Calculated properties

| Formula | Symmetry | Functional | Result |
|---|---|---|---|
| C12H9BrN2 | P-1 | r2SCAN+rVV10 | valence-band separation Ev1 − Ev2 0.03 eV |
| CaY3Au4 | R-3m | r2SCAN | single-crystal elastic constant C11 125 GPa; single-crystal elastic constant C12 66.4 GPa; single-crystal elastic constant C13 61.1 GPa; single-crystal elastic constant C33 121 GPa; single-crystal elastic constant C44 29.7 GPa; single-crystal elastic constant C14 -0.1 GPa |
| KNaTlI3 | P21/m | r2SCAN+rVV10 | ΔEf -1.22 eV per atom |
| C3H4Cl2CuN2S | P21/c | r2SCAN+rVV10 | average Bader volume of Cu 10.9 Å3; average Bader volume of C 9.4 Å3; average Bader volume of N 11.0 Å3; average Bader volume of H 5.2 Å3; average Bader volume of S 22.8 Å3; average Bader volume of Cl 28.9 Å3 |
| Na4BiIn3O8 | R-3m | r2SCAN | valence-band separation Ev1 − Ev2 1.67 eV |
| Y10PtIn3 | P63/mmc | r2SCAN | ΔEf -0.54 eV per atom |
| ScZrB24 | R-3m | r2SCAN | λ_dip (reflectance) 670 nm; R at the reflectance dip 14 % |
| U2SeS | R-3m | r2SCAN | volume per atom 23.7 Å³ per atom |
| Cs2PdAt2Cl4 | I4/mmm | r2SCAN+rVV10 | n(Cs 5p) per atom summed over filled states 6.0; occupied Cs 5p band center relative to the valence band maximum -7.36 eV; n(Pd 4d) per atom summed over filled states 8.7; occupied Pd 4d band center relative to the valence band maximum -2.80 eV; n(At 6p) per atom summed over filled states 5.0; occupied At 6p band center relative to the valence band maximum -1.49 eV |
| SrIn2TiF8 | P2/m | HSE06 | calculated energy band gap 1.98 eV |
| MgTiAu4 | Cmmm | r2SCAN | volume per atom 17.0 Å³ per atom |
| Sr2Ca2Mg | I4/mmm | r2SCAN | avg. Bader charge (Sr) 1.03 e; avg. Bader charge (Ca) -0.26 e; avg. Bader charge (Mg) -1.55 e |
| AgAuZn4 | F-43m | r2SCAN | real dielectric function ε1(633 nm) -3.7; imaginary permittivity ε″ at 633 nm 39 |
| Ga2SbP | I-42d | GW (G0W0 from r2SCAN) | calculated direct gap Eg^dir 1.64 eV; Z_VBM 0.78; renormalisation factor Z at the conduction-band minimum 0.78; bandgap calculated with spin–orbit coupling (SOC) 1.54 eV; calculated spin-orbit-corrected direct band-gap energy 1.54 eV |
| Zr3Ti | Imm2 | r2SCAN | resistivity × MFP, worst axis 14.6 ×10⁻¹⁶ Ω m² |
| La2YScS6 | P21/c | r2SCAN | energy above hull (E_hull) 12 meV atom⁻¹; E_coh 5.80 eV per atom; density 4.16 g cm⁻³ |